Calculated properties

Crystal & Symmetry & Case & Method & Surface energy per unit area [J/m2] \\
\hline
AlSb16Si7Zn8(213) & I-4 & - & r2SCAN & 0.7 \\
La7BiTa8O8N16 & Fmm2 & (110) surface & r2SCAN & 1.8 \\
Bi2O2Se & I4/mmm & (103) surface & r2SCAN & 0.5 \\
Hf2Ni2Pd & P4/mbm & (001) surface, no spin & r2SCAN & 2.2 \\